ordered Ge0.5Si2.5N4 (space group I-4), neutral Si vacancy defect (site 1 of 2), 28-atom supercell, referenced to the pure elements; RPBE (remark: doubtful: it includes the strain energy of another functional's geometry); E_form 9.6 eV